Relaxed structures from a DFT study of Na on Cd's site next to a vacancy of Cd in CdTe (F-43m)

They can include metastable forms and reference structures, such as a clean host or a free molecule. Learned potentials proposed many of the starting structures, and made any amorphous part.

A periodic cell (Cd126NaTe128, charge -1), relaxed in r2SCAN:
255
Lattice="-13.1149 13.1149 13.1149 13.1149 -13.1149 13.1149 13.1149 13.1149 -13.1149" pbc="T T T"
Cd 13.151 9.939 -9.939
Te 14.739 8.25 -8.251
Te 8.189 8.188 -8.188
Te 11.465 11.488 -8.229
Cd 6.555 6.55 -6.55
Cd 13.137 6.595 -6.595
Cd 9.849 9.85 -6.581
Cd 6.552 13.106 -6.55
Cd 19.664 6.546 -6.547
Te 8.259 4.941 -4.941
Te 14.749 4.937 -4.937
Te 21.289 4.912 -4.913
Te 11.499 8.22 -4.935
Te 18.015 8.209 -4.933
Te 8.175 11.443 -4.916
Te 4.918 14.75 -4.908
Te 11.459 14.748 -4.93
Cd 6.681 3.276 -3.276
Cd 13.134 3.285 -3.285
Cd 19.69 3.253 -3.253
Cd 9.882 6.576 -3.284
Cd 16.392 6.561 -3.28
Cd 6.523 9.79 -3.287
Cd 13.132 9.856 -3.288
Cd 3.282 13.115 -3.268
Cd 9.82 13.102 -3.293
Cd 6.563 16.396 -3.276
Cd 3.266 19.696 -3.262
Cd 3.318 6.388 -3.179
Te 8.267 8.25 -1.651
Te 8.26 1.616 -1.616
Te 14.76 1.637 -1.638
Te 21.336 1.638 -1.638
Te 11.498 4.923 -1.635
Te 18.02 4.916 -1.644
Te 5.189 5.002 -1.595
Te 1.635 8.105 -1.636
Te 14.756 8.212 -1.638
Te 4.909 11.452 -1.642
Te 11.5 11.507 -1.645
Te 8.196 14.745 -1.637
Te 4.915 18.036 -1.647
Cd 3.405 3.439 -0.094
Cd 6.542 0.014 -0.014
Cd 13.131 -0.005 0.005
Cd 19.703 0.017 -0.017
Cd 9.876 3.28 0.017
Cd 16.401 3.278 0.01
Cd 13.127 6.572 0.011
Cd 19.639 6.573 0.001
Cd 3.262 9.783 -0.03
Cd 9.881 9.883 0.014
Cd 6.55 13.101 -0.005
Cd 3.274 16.401 -0.004
Cd 9.838 16.381 0.012
Cd 6.716 6.667 0.096
Cd 3.216 23.011 0.051
Te 1.557 -1.503 1.502
Te 8.184 -1.633 1.633
Te 21.31 -1.64 1.64
Te 18.03 1.626 1.646
Te 4.861 1.652 1.581
Te 1.627 4.901 1.581
Te 21.26 4.941 1.642
Te 18.004 8.211 1.643
Te 1.636 11.448 1.611
Te 8.199 11.482 1.646
Te 4.911 14.75 1.629
Te 8.17 18.025 1.623
Te 1.638 18.054 1.619
Te 14.764 -1.652 1.652
Te 11.497 1.622 1.659
Te 8.252 4.906 1.683
Te 14.759 4.923 1.65
Te 4.923 8.201 1.651
Te 11.489 8.21 1.654
Cd 3.216 -0.051 3.219
Cd 22.959 0.054 3.243
Cd -0.045 3.264 3.238
Cd 6.52 3.264 3.237
Cd 3.255 6.515 3.235
Cd -3.233 13.1 3.232
Cd 3.261 13.102 3.25
Cd 6.553 -3.281 3.28
Cd 13.117 -3.279 3.278
Cd 19.688 -3.274 3.273
Cd 9.832 -0.013 3.282
Cd 16.405 -0.008 3.296
Cd 13.133 3.274 3.289
Cd 19.662 3.281 3.284
Cd 9.872 6.565 3.316
Cd 16.386 6.57 3.301
Cd 0 9.808 3.258
Cd 6.556 9.844 3.289
Cd 13.115 9.857 3.307
Cd 9.826 13.115 3.311
Cd 0.017 16.403 3.258
Cd 6.541 16.391 3.287
Cd -3.266 19.695 3.265
Cd 3.272 19.701 3.263
Te 8.196 -4.924 4.924
Te 14.764 -4.941 4.941
Te 11.465 -1.663 4.935
Te 18.023 -1.672 4.939
Te 4.911 -1.619 4.891
Te 1.635 1.644 4.887
Te 8.182 1.643 4.895
Te 14.761 1.629 4.936
Te 21.286 1.634 4.929
Te -1.64 4.931 4.917
Te 4.91 4.909 4.9
Te 11.497 4.904 4.936
Te 18.022 4.923 4.934
Te -4.921 8.196 4.921
Te 1.643 8.173 4.898
Te 8.194 8.194 4.919
Te 14.758 8.216 4.941
Te -1.626 11.46 4.905
Te 4.89 11.472 4.904
Te 11.47 11.485 4.941
Te -4.848 14.765 4.864
Te 1.641 14.753 4.902
Te 8.178 14.761 4.927
Te -1.616 18.05 4.895
Te 4.9 18.048 4.906
Cd 12.681 -6.25 6.249
Cd -6.398 13.019 6.448
Cd 3.272 -3.263 6.528
Cd -0.01 0.012 6.519
Cd 6.542 0.011 6.541
Cd -3.285 3.284 6.536
Cd 3.266 3.262 6.534
Cd 9.819 3.276 6.549
Cd 6.547 6.548 6.543
Cd -3.243 9.799 6.549
Cd 3.271 9.814 6.545
Cd 0.013 13.104 6.543
Cd 6.525 13.113 6.542
Cd -3.233 16.399 6.538
Cd 9.806 -3.279 6.596
Cd 16.399 -3.285 6.615
Cd 13.098 0.001 6.56
Cd 16.39 3.284 6.577
Cd 0.006 6.544 6.551
Cd -6.568 6.571 6.567
Cd 13.12 6.564 6.57
Cd 9.817 9.848 6.57
Cd 3.277 16.395 6.553
Cd 12.968 13.192 6.667
Cd 9.832 16.235 6.725
Te -7.926 14.71 8.112
Te 17.969 -5.009 8.234
Te 1.639 -1.619 8.176
Te 8.17 -1.623 8.204
Te 14.744 -1.636 8.207
Te 4.915 1.647 8.194
Te 11.461 1.639 8.199
Te -4.922 4.922 8.195
Te 1.638 4.9 8.193
Te 8.193 4.92 8.193
Te 14.752 4.921 8.215
Te -8.205 8.215 8.206
Te -1.617 8.179 8.21
Te 4.907 8.181 8.192
Te 11.474 8.198 8.184
Te -4.862 11.431 8.209
Te 1.644 11.464 8.192
Te 8.146 11.473 8.174
Te -1.617 14.749 8.191
Te 4.905 14.759 8.198
Te 11.397 -4.927 8.3
Te 14.811 -8.857 8.857
Cd 9.861 13.127 9.739
Cd 6.54 -3.287 9.839
Cd 3.274 0.004 9.829
Cd 9.838 -0.012 9.849
Cd -0.019 3.272 9.826
Cd 6.563 3.276 9.834
Cd 13.095 3.289 9.843
Cd 3.276 6.538 9.831
Cd -3.296 6.565 9.839
Cd 9.83 6.579 9.831
Cd 0.018 9.826 9.841
Cd 6.547 9.831 9.834
Cd -3.239 13.097 9.835
Cd 3.286 13.104 9.836
Cd 13.169 -3.314 9.859
Cd -6.595 9.878 9.851
Cd 13.07 9.877 9.851
Cd 9.831 -6.724 9.992
Te 15.012 -10.827 10.826
Te 11.574 -8.379 11.358
Te 11.422 11.483 11.419
Te 8.178 -4.928 11.468
Te 11.478 -1.674 11.465
Te 4.911 -1.629 11.479
Te 1.634 1.646 11.473
Te 8.196 1.637 11.484
Te 14.749 1.642 11.468
Te -1.654 4.915 11.476
Te 4.918 4.908 11.48
Te 11.459 4.93 11.482
Te -4.933 8.22 11.472
Te 1.646 8.179 11.486
Te 8.172 8.185 11.48
Te 14.75 8.228 11.47
Te -8.254 11.533 11.462
Te -1.618 11.455 11.492
Te 4.915 11.468 11.489
Na 13.164 -12.677 12.678
Cd 12.968 -6.667 13.038
Cd 9.86 -9.739 13.103
Cd 3.261 -3.25 13.128
Cd 9.826 -3.311 13.114
Cd 0.002 0.025 13.136
Cd 6.55 0.004 13.128
Cd 13.117 -0.021 13.089
Cd 3.282 3.268 13.114
Cd 9.82 3.293 13.128
Cd -6.573 6.573 13.104
Cd -0.016 6.555 13.114
Cd 6.552 6.55 13.124
Cd 13.105 6.596 13.103
Cd -3.283 9.832 13.128
Cd 3.291 9.818 13.123
Cd 9.845 9.873 13.061
Te 11.422 -11.419 14.747
Te 11.47 -4.941 14.745
Te 8.199 -1.646 14.747
Te 11.5 1.645 14.723
Te -8.203 8.223 14.733
Te 11.465 8.229 14.742
Te 1.636 -1.611 14.782
Te -1.637 1.649 14.789
Te 4.909 1.642 14.778
Te 1.629 4.907 14.751
Te 8.175 4.916 14.787
Te -1.65 8.18 14.778
Te 4.908 8.175 14.787
Cd 9.817 -6.571 16.382
Cd 6.556 -3.289 16.386
Cd 3.262 0.03 16.446
Cd 0.054 3.256 16.429
Cd 6.523 3.287 16.44
Cd -3.309 6.519 16.394
Cd 3.285 6.5 16.399
Te 4.923 -1.651 18.029
Te -1.718 4.815 18.042
Te 1.636 1.636 18.124
Te 4.854 4.881 18.124
Cd 3.255 -3.235 19.714
Cd 3.318 3.178 19.841
Te 1.627 -1.582 21.328
Te -1.539 1.758 21.494
Cd 3.405 0.093 22.79

A periodic cell (Cd126NaTe128, charge -1), relaxed in HSE06:
255
Lattice="-13.1276 13.1276 13.1276 13.1276 -13.1276 13.1276 13.1276 13.1276 -13.1276" pbc="T T T"
Te 11.514 11.487 -8.234
Cd 6.568 6.579 -6.558
Cd 13.121 6.56 -6.556
Cd 9.858 9.862 -6.594
Cd 9.857 16.361 -6.607
Te 8.193 17.978 -4.972
Te 8.2 4.936 -4.916
Te 11.494 8.234 -4.941
Te 8.204 11.478 -4.937
Te 11.499 14.751 -4.933
Cd 13.143 3.285 -3.283
Cd 19.693 3.291 -3.285
Cd 3.286 6.576 -3.277
Cd 9.838 6.606 -3.307
Cd 16.426 6.569 -3.295
Cd 6.561 9.842 -3.282
Cd 13.151 9.852 -3.292
Cd 9.854 13.11 -3.296
Cd 6.554 16.357 -3.305
Cd 3.286 19.68 -3.278
Cd 6.689 3.3 -3.128
Te 11.552 5.022 -1.701
Te 4.904 11.488 -1.66
Te 4.901 17.982 -1.663
Te 14.743 1.629 -1.625
Te 21.334 1.648 -1.636
Te 18.046 4.919 -1.64
Te 4.932 4.957 -1.632
Te 8.201 8.212 -1.631
Te 14.8 8.225 -1.648
Te 11.499 11.481 -1.644
Te 8.207 14.741 -1.648
Te 1.727 21.38 -1.605
Te 8.182 1.615 -1.501
Te 1.646 1.716 -1.547
Cd 9.986 3.315 -0.12
Cd 19.681 0.016 0.013
Cd 16.384 3.281 -0.001
Cd 6.608 6.533 0.044
Cd 0.006 6.579 0.004
Cd 13.168 6.596 0.016
Cd 19.693 6.558 -0.003
Cd 3.282 9.842 -0.002
Cd 9.862 9.837 0.003
Cd 6.557 13.105 -0.007
Cd 3.259 16.357 -0.01
Cd 9.863 16.362 0
Cd 6.569 19.556 0.006
Cd 0.038 19.711 -0.01
Cd 0.032 26.201 0.024
Cd 13.038 0.056 0.065
Cd 3.435 3.3 0.125
Te 14.723 -1.636 1.644
Te -1.609 1.635 1.63
Te 5.062 1.616 1.618
Te 18.037 1.651 1.65
Te 1.647 4.937 1.636
Te 8.21 4.856 1.647
Te 4.932 8.213 1.637
Te 18.052 8.192 1.649
Te 1.626 11.478 1.641
Te 8.206 11.476 1.642
Te 4.916 14.741 1.644
Te 1.591 17.978 1.63
Te -1.617 21.334 1.638
Na 8.253 0.975 1.69
Te 11.362 1.606 1.663
Te 14.756 4.916 1.656
Te 11.491 8.202 1.658
Te 11.51 14.741 1.656
Te 8.231 17.978 1.667
Te 4.858 21.059 1.697
Cd 3.377 0.095 3.238
Cd 13.035 3.225 3.212
Cd 19.679 -3.279 3.278
Cd 16.358 0.008 3.272
Cd 22.991 -0.008 3.256
Cd 0.028 3.285 3.284
Cd 19.677 3.29 3.292
Cd 9.825 6.513 3.262
Cd 16.402 6.546 3.289
Cd -3.286 6.566 3.294
Cd 3.257 6.606 3.274
Cd 6.566 9.837 3.298
Cd 13.145 9.829 3.292
Cd -0.03 9.862 3.294
Cd 3.268 13.11 3.29
Cd 9.848 13.11 3.285
Cd -0.043 16.361 3.294
Cd 6.563 16.362 3.299
Cd -3.27 19.693 3.278
Cd 0.051 22.983 3.254
Cd 13.028 -3.17 3.382
Cd 6.444 3.315 3.422
Cd 3.183 19.53 3.372
Te 11.286 -1.473 4.722
Te 8.227 1.606 4.798
Te 8.211 -4.875 4.884
Te 4.943 -1.646 4.882
Te 18.026 -1.643 4.902
Te 1.661 1.642 4.919
Te 14.717 1.64 4.906
Te 21.327 1.611 4.894
Te -1.636 4.915 4.916
Te 11.484 4.916 4.921
Te -4.926 8.206 4.947
Te 1.622 8.234 4.93
Te 8.222 8.202 4.927
Te 4.919 11.48 4.936
Te 11.496 11.473 4.932
Te 8.219 14.741 4.947
Te 1.631 14.751 4.935
Te -1.648 18.043 4.929
Te 1.639 21.319 4.931
Te 18.048 4.932 4.952
Te 4.863 5.022 4.988
Te 14.789 8.206 4.954
Te -1.67 11.487 4.951
Te -4.934 14.763 4.955
Te 4.94 17.992 4.965
Cd 13 -0.088 6.436
Cd 3.317 -3.272 6.531
Cd 16.377 -3.28 6.549
Cd 9.946 -3.17 6.465
Cd 0.024 -0.004 6.547
Cd 19.678 -0.023 6.543
Cd 6.629 0.056 6.474
Cd 9.775 3.225 6.471
Cd 16.371 3.255 6.536
Cd 13.127 -6.551 6.563
Cd 3.28 3.285 6.579
Cd 13.121 6.538 6.558
Cd -6.574 6.583 6.602
Cd 0.008 6.56 6.557
Cd 6.58 6.596 6.604
Cd 9.856 9.829 6.581
Cd -3.31 9.855 6.615
Cd 3.271 9.852 6.587
Cd -6.54 13.073 6.596
Cd -0.017 13.124 6.588
Cd 6.565 13.108 6.583
Cd 13.118 13.128 6.554
Cd -3.28 16.412 6.592
Cd 3.283 16.368 6.595
Te 14.772 -8.203 8.208
Te 4.938 -4.921 8.188
Te 11.462 -4.907 8.169
Te 18.039 -4.909 8.193
Te 1.664 -1.646 8.187
Te 8.208 -1.636 8.159
Te 14.716 -1.631 8.153
Te 4.939 1.629 8.179
Te 11.47 1.64 8.153
Te 18.028 1.615 8.177
Te 1.633 4.924 8.219
Te 8.22 4.916 8.193
Te 14.774 4.919 8.21
Te -1.633 8.191 8.203
Te 4.915 8.225 8.237
Te 11.518 8.206 8.225
Te 1.623 11.482 8.228
Te 8.216 11.475 8.224
Te 14.779 11.471 8.215
Te 4.927 14.739 8.234
Te -8.111 14.844 8.21
Te -1.645 14.769 8.225
Te 1.655 18.051 8.197
Te -8.169 8.253 8.291
Te -4.926 11.48 8.294
Cd -3.192 6.403 9.746
Cd 9.836 -6.539 9.821
Cd 6.59 -3.263 9.809
Cd 13.113 -3.28 9.813
Cd 3.314 -0.006 9.824
Cd 9.836 0.009 9.795
Cd 16.369 -0.025 9.806
Cd 0.031 3.241 9.848
Cd 6.563 3.282 9.821
Cd 13.1 3.255 9.808
Cd 9.852 6.546 9.838
Cd 9.846 13.138 9.85
Cd 13.119 -9.806 9.881
Cd 3.269 6.569 9.863
Cd 13.133 9.831 9.905
Cd -0.033 9.855 9.881
Cd 6.56 9.854 9.879
Cd 3.26 13.122 9.878
Cd -3.326 13.223 9.941
Cd -6.454 9.774 10.01
Te -4.867 7.931 11.422
Te 11.466 -8.175 11.494
Te 8.195 -4.92 11.48
Te 14.756 -4.909 11.475
Te 4.949 -1.639 11.478
Te 11.466 -1.643 11.462
Te 1.67 1.612 11.491
Te 14.74 1.615 11.465
Te 8.213 1.651 11.473
Te -1.599 4.864 11.504
Te 4.924 4.919 11.483
Te 11.515 4.932 11.485
Te 1.624 8.206 11.502
Te 8.213 8.192 11.488
Te -1.682 11.482 11.507
Te 4.914 11.489 11.513
Te 11.487 11.49 11.498
Te -7.53 11.368 12.162
Cd -3.336 9.704 12.983
Cd 9.855 -9.849 13.137
Cd 3.315 -3.273 13.124
Cd 9.841 -3.279 13.116
Cd 0.019 -0.02 13.129
Cd 6.576 0.016 13.117
Cd 13.107 -0.023 13.114
Cd 3.278 3.291 13.129
Cd 9.856 3.29 13.113
Cd 6.56 6.558 13.13
Cd 9.844 9.83 13.134
Cd -0.039 6.595 13.152
Cd -9.681 9.774 13.238
Cd 3.245 9.865 13.154
Te -5.576 11.173 14.115
Te 8.206 -8.208 14.776
Te 11.474 -4.917 14.773
Te 1.66 -1.653 14.78
Te 8.195 -1.645 14.768
Te 4.928 1.648 14.771
Te 11.457 1.611 14.763
Te 1.625 4.929 14.766
Te 8.212 4.92 14.77
Te 4.916 8.207 14.759
Te -1.68 8.253 14.775
Te -11.397 11.48 14.765
Te 8.204 11.483 14.76
Cd 6.57 -3.297 16.408
Cd 3.286 0.01 16.411
Cd 9.82 -0.008 16.427
Cd 0.003 3.285 16.421
Cd 6.573 3.279 16.42
Cd -3.296 6.576 16.395
Cd 3.257 6.588 16.4
Cd -6.709 9.704 16.355
Te -1.645 4.93 18.046
Te 4.929 4.953 18.03
Te 1.605 8.221 18.026
Te 8.209 8.21 18.038
Te 4.934 -1.637 18.051
Te 1.659 1.649 18.073
Cd 3.341 -3.297 19.697
Cd -3.27 3.285 19.695
Cd 3.317 3.322 19.683
Cd -6.539 6.595 19.652
Te -4.926 4.929 21.317
Te -1.619 1.649 21.351
Cd 2.947 0.435 22.639

A periodic cell (Cd126NaTe128, charge -3), relaxed in r2SCAN:
255
Lattice="-13.1149 13.1149 13.1149 13.1149 -13.1149 13.1149 13.1149 13.1149 -13.1149" pbc="T T T"
Cd 13.153 9.851 -9.851
Te 14.756 8.181 -8.181
Te 11.467 11.481 -8.218
Cd 9.843 9.849 -6.577
Cd 6.548 13.115 -6.55
Cd 13.117 6.55 -6.55
Te 8.19 4.919 -4.919
Te 14.758 4.911 -4.911
Te 11.474 8.2 -4.922
Te 8.192 11.47 -4.917
Te 4.906 14.753 -4.907
Cd 6.491 3.288 -3.288
Cd 13.112 3.275 -3.275
Cd 19.745 3.27 -3.27
Cd 9.826 6.557 -3.288
Cd 16.409 6.552 -3.273
Cd 6.539 9.818 -3.29
Cd 13.119 9.841 -3.289
Cd 9.836 13.116 -3.291
Cd 6.556 16.396 -3.278
Cd 3.266 19.702 -3.267
Te 8.172 1.646 -1.646
Te 14.763 1.64 -1.641
Te 21.369 1.644 -1.644
Te 4.918 4.949 -1.639
Te 11.471 4.919 -1.639
Te 18.05 4.913 -1.648
Te 8.214 8.216 -1.641
Te 14.756 8.199 -1.643
Te 4.913 11.467 -1.635
Te 11.485 11.486 -1.643
Te 1.638 14.757 -1.639
Te 8.2 14.754 -1.64
Te 4.916 18.039 -1.644
Cd 3.192 3.154 -0.149
Cd 6.515 0.002 -0.002
Cd 13.117 0.004 -0.004
Cd 19.736 0.026 -0.027
Cd 9.812 3.273 -0.009
Cd 16.417 3.282 -0.004
Cd 6.55 6.56 -0.033
Cd 13.113 6.561 0
Cd 3.253 9.79 -0.03
Cd 9.845 9.849 0.002
Cd 6.555 13.108 -0.002
Cd 3.278 16.402 0.001
Te 8.188 -1.635 1.635
Te 14.757 -1.634 1.634
Te 21.328 -1.638 1.637
Te 4.887 1.647 1.627
Te 11.469 1.639 1.633
Te 18.048 1.635 1.631
Te 1.649 4.892 1.598
Te 8.191 4.925 1.634
Te 14.76 4.918 1.635
Te 4.918 8.194 1.636
Te 11.482 8.205 1.645
Te 1.641 11.464 1.628
Te 8.202 11.482 1.645
Te -1.63 14.758 1.628
Te 4.921 14.76 1.639
Te 1.638 18.047 1.634
Te 1.663 -1.663 1.663
Cd 22.965 0.067 3.25
Cd -0.039 3.288 3.223
Cd 6.528 3.269 3.248
Cd 3.245 6.521 3.229
Cd 6.565 -3.287 3.287
Cd 13.116 -3.277 3.277
Cd 19.69 -3.263 3.263
Cd 3.28 -0.046 3.264
Cd 9.829 -0.006 3.279
Cd 16.409 0.003 3.272
Cd 13.118 3.272 3.269
Cd 19.688 3.289 3.266
Cd 9.83 6.556 3.272
Cd 16.392 6.569 3.282
Cd -0.007 9.811 3.257
Cd 6.549 9.831 3.269
Cd 13.108 9.858 3.303
Cd 3.27 13.111 3.263
Cd 9.842 13.115 3.308
Cd 0.004 16.404 3.274
Cd 6.575 16.389 3.291
Cd 3.29 19.675 3.286
Te 8.206 -4.923 4.923
Te 14.749 -4.908 4.908
Te 21.309 -4.918 4.918
Te 4.943 -1.642 4.939
Te 11.47 -1.641 4.92
Te 18.034 -1.643 4.919
Te 1.637 1.647 4.887
Te 8.191 1.648 4.908
Te 14.756 1.635 4.917
Te 21.288 1.644 4.938
Te -1.639 4.942 4.927
Te 4.912 4.922 4.907
Te 11.478 4.911 4.906
Te 18.031 4.921 4.917
Te -4.919 8.202 4.916
Te 1.646 8.192 4.907
Te 8.196 8.198 4.912
Te 14.761 8.207 4.922
Te -1.632 11.469 4.909
Te 4.91 11.479 4.906
Te 11.492 11.497 4.945
Te 1.641 14.758 4.915
Te 8.213 14.77 4.932
Te -1.641 18.036 4.914
Te 4.928 18.033 4.924
Cd 0.004 0.007 6.514
Cd -3.277 3.29 6.54
Cd 3.266 3.267 6.528
Cd 6.551 6.555 6.544
Cd 13.113 6.56 6.546
Cd 3.277 9.833 6.546
Cd 6.563 13.118 6.541
Cd 6.597 -6.584 6.584
Cd 13.235 -6.623 6.623
Cd 19.654 -6.554 6.554
Cd 3.29 -3.286 6.554
Cd 9.863 -3.313 6.585
Cd 16.399 -3.298 6.557
Cd 6.575 0 6.567
Cd 13.121 -0.015 6.562
Cd 9.834 3.275 6.551
Cd 16.393 3.284 6.558
Cd -0.001 6.569 6.555
Cd -3.285 9.843 6.558
Cd 9.833 9.854 6.557
Cd -0.002 13.115 6.554
Cd -3.289 16.403 6.558
Cd 3.295 16.388 6.563
Cd 9.938 16.287 6.658
Te 8.24 -8.2 8.199
Te 11.477 -4.96 8.194
Te 4.928 -4.925 8.197
Te 18.013 -4.938 8.209
Te 14.748 -1.658 8.203
Te 1.638 -1.634 8.183
Te 8.211 -1.642 8.201
Te -1.638 1.639 8.183
Te 4.916 1.644 8.191
Te 11.478 1.639 8.196
Te -4.92 4.923 8.198
Te 1.641 4.918 8.19
Te 8.195 4.917 8.191
Te 14.756 4.925 8.197
Te -1.637 8.208 8.204
Te 4.917 8.198 8.194
Te 11.476 8.187 8.173
Te -4.924 11.481 8.19
Te 1.645 11.48 8.197
Te 8.184 11.486 8.179
Te -1.644 14.753 8.196
Te 4.935 14.762 8.202
Te 14.579 -8.329 8.328
Cd 16.303 -6.677 9.742
Cd 9.929 13.162 9.728
Cd 13.117 -3.35 9.836
Cd 6.575 -3.292 9.84
Cd 3.278 -0.001 9.828
Cd 9.849 -0.011 9.847
Cd 16.382 -0.017 9.838
Cd -0.003 3.278 9.826
Cd 6.556 3.278 9.833
Cd 13.112 3.289 9.837
Cd -3.28 6.563 9.839
Cd 3.278 6.557 9.831
Cd 9.838 6.575 9.825
Cd 0.003 9.846 9.843
Cd 6.573 9.848 9.825
Cd -6.586 9.866 9.846
Cd 13.076 9.892 9.826
Cd -3.303 13.124 9.841
Cd 3.302 13.118 9.832
Cd 9.938 -6.658 9.943
Cd -9.922 13.264 9.961
Te 14.677 -11.119 11.118
Te 11.622 -8.367 11.323
Te 11.425 11.468 11.422
Te 14.751 -4.97 11.473
Te 8.213 -4.932 11.46
Te 11.485 -1.659 11.47
Te 4.921 -1.639 11.47
Te 1.638 1.639 11.472
Te 8.2 1.64 11.476
Te -1.636 4.918 11.476
Te 4.906 4.907 11.477
Te 11.477 4.931 11.476
Te -4.923 8.206 11.467
Te 1.641 8.198 11.479
Te 8.174 8.176 11.47
Te 14.752 8.228 11.468
Te -8.227 11.487 11.468
Te -1.646 11.482 11.476
Te 4.933 11.483 11.48
Na 13.274 -12.94 12.94
Cd 13.028 -6.687 13.025
Cd 9.85 9.865 13.047
Cd 9.929 -9.729 13.067
Cd 6.563 -6.542 13.111
Cd 3.27 -3.263 13.119
Cd 9.842 -3.308 13.114
Cd -0.001 0.01 13.129
Cd 6.555 0.002 13.121
Cd 13.114 -0.015 13.105
Cd -3.265 3.268 13.126
Cd 3.267 3.277 13.132
Cd 9.836 3.291 13.113
Cd -6.54 6.548 13.115
Cd 0.006 6.553 13.129
Cd 6.548 6.55 13.114
Cd 13.119 6.601 13.108
Cd -3.286 9.836 13.121
Cd 3.295 9.842 13.112
Cd -9.835 9.851 13.16
Te 8.184 -8.18 14.744
Te 11.492 -4.946 14.732
Te 8.202 -1.645 14.747
Te 11.467 8.218 14.749
Te 11.425 -11.422 14.762
Te 4.91 -4.906 14.75
Te 1.641 -1.628 14.765
Te -1.63 1.644 14.774
Te 4.913 1.635 14.763
Te -4.904 4.914 14.756
Te 1.633 4.912 14.772
Te 8.192 4.917 14.76
Te -8.172 8.176 14.757
Te -1.645 8.194 14.756
Te 4.919 8.196 14.757
Cd 9.833 -6.557 16.376
Cd 6.549 -3.269 16.399
Cd 3.253 0.029 16.44
Cd 9.845 -0.002 16.38
Cd 6.54 3.29 16.411
Cd -3.252 6.53 16.428
Cd 3.284 6.557 16.412
Cd 9.843 6.577 16.38
Cd 0.002 3.279 16.465
Te 4.918 -1.636 18.036
Te 8.214 1.641 18.013
Te 1.636 1.642 18.085
Te -1.638 4.921 18.074
Te 4.898 4.906 18.052
Cd 6.551 -6.545 19.674
Cd 3.245 -3.229 19.708
Cd 6.55 0.033 19.67
Cd -0.087 0.09 19.801
Cd 3.188 3.373 19.792
Te 4.912 -4.908 21.307
Te 1.649 -1.598 21.337
Te 4.918 1.638 21.281
Te -1.493 1.792 21.481
